Computed values

r2SCAN+rVV10, from the elastic constants gives tetragonal copper magnesium tin telluride Cu2MgSnTe4 (I-42m, No. 121) a longitudinal elastic wave velocity of the polycrystalline aggregate of 3.72 km/s, a v_t (polycrystal) of 1.88 km/s and a Debye temperature θ_D calculated from elastic constants of 201 K.